DFT results

| crystal | case | method | remark | result |
|---|---|---|---|---|
| a-InGaZnO4 obtained at a quenching rate of 270 K ps⁻¹ | O atom (neighbours Ga at 1.84 Å (which has 4 O), Zn at 1.96 Å (4 O), In at 2.15 Å (4 O); 2.68 Å from the defect) at an O vacancy (charge +1; the missing O was bonded to 2 In and 1 Ga; nearest metals In at 1.1 Å, In at 2.4 Å, Ga at 2.9 Å, Ga at 3.3 Å and Zn at 3.7 Å) | HSE06 on r²SCAN geometries | a learned potential made the glass; the structure isn't a minimum in HSE06; this form is never the stable one in HSE06 | Ns↑ − Ns↓ in the atom's PAW sphere 0.009 electrons; p spin population ρp inside the atom's PAW sphere 0.063 electrons |
| amorphous Ga-Zn oxide (Ga:Zn = 5:1) | Ga atom (neighbours O at 1.84, 1.84, 1.86 and 1.92 Å; nearest metal Ga at 3.03 Å; 3.19 Å from the defect) at an O vacancy (charge +1; the missing O was bonded to 2 Ga and 1 Zn; nearest metals Ga at 1.8 Å, Ga at 2.1 Å, Zn at 2.4 Å, Ga at 2.8 Å and Ga at 3.2 Å) | r²SCAN | a learned potential made the glass; this form is never the stable one in HSE06 | Ns↑ − Ns↓ in the atom's PAW sphere 0.005 electrons; p spin population ρp inside the atom's PAW sphere -0.001 electrons; nd↑ − nd↓ in the atom's PAW sphere 0.000 electrons |
| amorphous In-Ga-Zn oxide (In:Ga:Zn = 2:3:1) | Zn atom (neighbours O at 1.99, 2.04, 2.08, 2.10 and 2.11 Å; H at 1.85 Å; nearest metal Ga at 2.98 Å; 1.85 Å from the defect) at interstitial H (charge 0; as H on metal; nearest metals Zn at 1.9 Å, Zn at 1.9 Å, In at 2.8 Å, In at 3.0 Å and Ga at 3.2 Å) | HSE06 on r²SCAN geometries | a learned potential made the glass; this form is never the stable one in HSE06 | Ns↑ − Ns↓ in the atom's PAW sphere -0.010 electrons; p spin population ρp inside the atom's PAW sphere -0.001 electrons; nd↑ − nd↓ in the atom's PAW sphere 0.064 electrons |
| amorphous-phase Ga2O3 | O atom (neighbours Ga at 1.84 Å (which has 4 O), Ga at 1.91 Å (3 O), Ga at 1.91 Å (5 O); 2.94 Å from the defect) at an O vacancy (charge +1; the missing O was bonded to 3 Ga; nearest metals Ga at 1.7 Å, Ga at 2.3 Å, Ga at 3.1 Å, Ga at 3.3 Å and Ga at 3.6 Å) | r²SCAN | a learned potential made the glass; this form is never the stable one in HSE06 | Ns↑ − Ns↓ in the atom's PAW sphere 0.007 electrons; p spin population ρp inside the atom's PAW sphere 0.047 electrons |
| non-crystalline In–Ga–Zn oxide with [In]:[Ga]:[Zn] = 1:1:2 | O atom (neighbours In at 2.11 Å (which has 4 O), Zn at 2.18 Å (4 O), Zn at 2.23 Å (5 O), In at 2.28 Å (5 O); 2.64 Å from the defect) at an O vacancy (charge +1; the missing O was bonded to 2 In and 1 Ga; nearest metals Ga at 1.8 Å, In at 2.2 Å, In at 2.2 Å, Ga at 3.3 Å and Ga at 3.5 Å) | LAK on r²SCAN geometries | a learned potential made the glass; it may ionize in a larger cell; this form is never the stable one in HSE06 | Ns↑ − Ns↓ in the atom's PAW sphere 0.007 electrons; p spin population ρp inside the atom's PAW sphere 0.053 electrons |
| amorphous indium-gallium oxide (1:5 In:Ga) | H atom (neighbours Ga at 1.96 Å (which has 4 O); nearest O at 2.62 and 2.63 Å; H at 0.884 Å) at an O vacancy holding two H (charge +1; as H2; the missing O was bonded to 3 Ga; nearest metals Ga at 2.2 Å, Ga at 2.2 Å, Ga at 2.5 Å, In at 3.5 Å and Ga at 3.7 Å) | HSE06 on r²SCAN geometries | a learned potential made the glass; it may ionize in a larger cell; this form is never the stable one in HSE06 | Ns↑ − Ns↓ in the atom's PAW sphere 0.042 electrons |
| amorphous In-Ga oxide (In:Ga = 1:1) | O atom (neighbours In at 2.17 Å (which has 5 O), In at 2.20 Å (5 O), In at 2.31 Å (7 O), In at 2.33 Å (6 O); 3.06 Å from the defect) at an O vacancy (charge +1; the missing O was bonded to 3 In and 1 Ga; nearest metals In at 2.1 Å, In at 2.2 Å, In at 2.5 Å, Ga at 3.2 Å and Ga at 3.2 Å) | r²SCAN | a learned potential made the glass; this form is never the stable one in HSE06 | Ns↑ − Ns↓ in the atom's PAW sphere 0.005 electrons; p spin population ρp inside the atom's PAW sphere 0.033 electrons |
| non-crystalline In–Ga–Zn oxide with [In]:[Ga]:[Zn] = 1:2:1 | In atom (neighbours O at 2.16, 2.29, 2.32, 2.39 and 2.52 Å; nearest metal Ga at 3.06 Å; 2.62 Å from the defect) with the most spin in its sphere at an O vacancy (charge +1; the missing O was bonded to 1 In, 1 Ga and 1 Zn; nearest metals Ga at 1.9 Å, Zn at 2.0 Å, In at 2.6 Å, In at 3.1 Å and Ga at 3.4 Å) | HSE06 on r²SCAN geometries | a learned potential made the glass; this form is never the stable one in HSE06 | Ns↑ − Ns↓ in the atom's PAW sphere 0.259 electrons; p spin population ρp inside the atom's PAW sphere 0.063 electrons; nd↑ − nd↓ in the atom's PAW sphere 0.002 electrons |
| amorphous indium-zinc oxide (1:3 In:Zn) | Zn atom (neighbours O at 1.89, 1.94, 2.00 and 2.05 Å; nearest metal Zn at 2.86 Å; 2.51 Å from the defect) at interstitial H (charge 0; as H on metal; nearest metals Zn at 1.7 Å, Zn at 1.8 Å, Zn at 2.5 Å, Zn at 2.8 Å and Zn at 2.8 Å) | HSE06 on r²SCAN geometries | a learned potential made the glass; the structure isn't a minimum in HSE06; this form is never the stable one in HSE06 | Ns↑ − Ns↓ in the atom's PAW sphere -0.002 electrons; p spin population ρp inside the atom's PAW sphere -0.002 electrons; nd↑ − nd↓ in the atom's PAW sphere 0.005 electrons |
| non-crystalline In–Ga–Zn oxide with [In]:[Ga]:[Zn] = 1:3:2 | O atom (neighbours Ga at 1.86 Å (which has 3 O), Ga at 1.91 Å (4 O), In at 2.11 Å (5 O); 2.32 Å from the defect) at an O vacancy (charge +1; the missing O was bonded to 1 In, 1 Ga and 1 Zn; nearest metals Ga at 1.7 Å, Zn at 2.0 Å, In at 2.5 Å, Ga at 3.1 Å and In at 3.5 Å) | LAK on r²SCAN geometries | a learned potential made the glass; this form is never the stable one in HSE06 | Ns↑ − Ns↓ in the atom's PAW sphere 0.007 electrons; p spin population ρp inside the atom's PAW sphere 0.050 electrons |
| non-crystalline In–Ga–Zn oxide with [In]:[Ga]:[Zn] = 1:3:6 | Ga atom (neighbours O at 1.86, 1.93 and 1.94 Å; nearest metal Zn at 2.84 Å; 1.7 Å from the defect) with the most spin in its sphere at an O vacancy (charge +1; the missing O was bonded to 1 Ga and 3 Zn; nearest metals Ga at 1.7 Å, Zn at 2.1 Å, Zn at 2.4 Å, Zn at 2.7 Å and Zn at 3.3 Å) | LAK on r²SCAN geometries | a learned potential made the glass; this form is never the stable one in HSE06 | Ns↑ − Ns↓ in the atom's PAW sphere 0.145 electrons; p spin population ρp inside the atom's PAW sphere 0.088 electrons; nd↑ − nd↓ in the atom's PAW sphere 0.003 electrons |
| amorphous gallium-zinc oxide (1:2 Ga:Zn) | Zn atom (neighbours O at 1.90, 1.97, 2.03 and 2.27 Å; H at 1.85 Å; nearest metal Zn at 2.91 Å; 1.85 Å from the defect) at interstitial H (charge 0; as H on metal; nearest metals Zn at 1.7 Å, Zn at 1.9 Å, Ga at 2.9 Å, Zn at 3.6 Å and Ga at 3.7 Å) | HSE06 on r²SCAN geometries | a learned potential made the glass; the structure isn't a minimum in HSE06; this form is never the stable one in HSE06 | Ns↑ − Ns↓ in the atom's PAW sphere -0.010 electrons; p spin population ρp inside the atom's PAW sphere -0.003 electrons; nd↑ − nd↓ in the atom's PAW sphere 0.050 electrons |
| non-crystalline In–Ga–Zn oxide with [In]:[Ga]:[Zn] = 4:1:1 | In atom (neighbours O at 2.12, 2.15, 2.17, 2.26 and 2.30 Å; nearest metal Ga at 3.23 Å; 1.9 Å from the defect) at an O vacancy holding one H (charge 0; as H on metal; the missing O was bonded to 3 In and 1 Zn; nearest metals In at 1.9 Å, Ga at 1.9 Å, In at 2.5 Å, In at 3.0 Å and Zn at 3.0 Å) | HSE06 on r²SCAN geometries | a learned potential made the glass; the structure isn't a minimum in HSE06; it may ionize in a larger cell; this form is never the stable one in HSE06 | Ns↑ − Ns↓ in the atom's PAW sphere 0.048 electrons; p spin population ρp inside the atom's PAW sphere 0.041 electrons; nd↑ − nd↓ in the atom's PAW sphere 0.012 electrons |
| amorphous indium-gallium oxide (3:1 In:Ga) | In atom (neighbours O at 2.08, 2.13, 2.18, 2.28, 2.29 and 2.30 Å; nearest metal In at 3.26 Å; 4.43 Å from the defect) at an O vacancy (charge +1; the missing O was bonded to 2 In and 2 Ga; nearest metals Ga at 1.8 Å, Ga at 2.2 Å, In at 2.5 Å, In at 2.6 Å and In at 3.6 Å) | r²SCAN | a learned potential made the glass; it may ionize in a larger cell; this form is never the stable one in HSE06 | Ns↑ − Ns↓ in the atom's PAW sphere 0.003 electrons; p spin population ρp inside the atom's PAW sphere 0.001 electrons; nd↑ − nd↓ in the atom's PAW sphere 0.000 electrons |
| amorphous In-Ga-Zn oxide (In:Ga:Zn = 1:4:1) | O atom (neighbours Ga at 1.81 Å (which has 3 O), Ga at 1.92 Å (6 O), Ga at 1.94 Å (5 O); 3.24 Å from the defect) at an O vacancy (charge +1; the missing O was bonded to 1 In, 2 Ga and 1 Zn; nearest metals Ga at 1.7 Å, Zn at 2.0 Å, Ga at 2.3 Å, In at 2.4 Å and Ga at 3.5 Å) | LAK on r²SCAN geometries | a learned potential made the glass; this form is never the stable one in HSE06 | Ns↑ − Ns↓ in the atom's PAW sphere 0.003 electrons; p spin population ρp inside the atom's PAW sphere 0.046 electrons |
| non-crystalline In–Ga–Zn oxide with [In]:[Ga]:[Zn] = 4:2:3 | In atom (neighbours O at 2.06, 2.16, 2.20, 2.22 and 2.34 Å; nearest metal Ga at 2.97 Å; 2.31 Å from the defect) at an O vacancy (charge +1; the missing O was bonded to 2 In and 2 Zn; nearest metals In at 1.9 Å, Zn at 2.2 Å, In at 2.3 Å, Zn at 2.6 Å and In at 3.4 Å) | LAK on r²SCAN geometries | a learned potential made the glass; this form is never the stable one in HSE06 | Ns↑ − Ns↓ in the atom's PAW sphere 0.038 electrons; p spin population ρp inside the atom's PAW sphere 0.040 electrons; nd↑ − nd↓ in the atom's PAW sphere 0.008 electrons |